Calculated properties

We ran TASK on near-interface V_O, SiO2 on the polar faces of Al0.25Ga0.75N (1.0 Å inside a-SiO2, from interface 1, the metal face (0001) of Al0.25Ga0.75N against SiO2, site with 1 Al + 1 Si neighbours) (remark: one site in one model; a metastable level in HSE06; includes a wider rearrangement of the stack; the same calculation in HSE06 missed its lab check) and found that its ε(+2/+1) − E_VBM, Al0.25Ga0.75N is 2.21 eV.
We ran HISS on an N-Si2 dangling bond near the polar Al0.25Ga0.75N/Si3N4 interfaces (a-Si3N4, 5.3 Å from interface 1 on metal-polar Al0.25Ga0.75N(0001)) (remark: one site in one model; the same calculation in HSE06 missed its lab check) and found that its ε(+1/0) − E_VBM, Al0.25Ga0.75N is 2.37 eV and its ε(0/-1) − E_VBM, Al0.25Ga0.75N is 2.55 eV.
We ran hybrid DFT (HSE06) on interstitial hydrogen close to the interface between Al2O3 and Al0.25Ga0.75N(0001) (2.4 Å into the Al0.25Ga0.75N from interface 2, the N face, (000-1), of Al0.25Ga0.75N against Al2O3, bonded to 1 N at charge +1, bonded to 2 Al + 1 Ga at charge -1) (remark: one site in one model; one charge is only metastable; this method missed its lab check) and found that its ε(+1/0) − E_VBM, Al0.25Ga0.75N is 4.61 eV, its (+1/0) charge transition level below the CBM of Al0.25Ga0.75N is -0.90 eV, its (+1/0) charge transition level above the VBM of amorphous Al2O3 is 5.65 eV and its trap depth below the conduction band of amorphous Al2O3, +1/0 transition is -0.21 eV.
We ran hybrid DFT (HSE06) on V_Ga near the interface of pseudomorphic Al0.25Ga0.75N on GaN(0001) (interface 1: Ga-polar GaN(0001) against Al0.25Ga0.75N, site 6.2 Å into GaN with 4 N neighbours) (remark: one site in one model; this method missed its lab check) and found that its ε(-1/-2) − E_VBM, Al0.25Ga0.75N is 2.09 eV, its (-1/-2) charge transition level below the CBM of Al0.25Ga0.75N is 1.63 eV, its ε(-2/-3) − E_VBM, GaN is 2.23 eV, its (-2/-3) charge transition level below the CBM of GaN is 0.98 eV, its ε(-2/-3) − E_VBM, Al0.25Ga0.75N is 2.50 eV and its (-2/-3) charge transition level below the CBM of Al0.25Ga0.75N is 1.22 eV.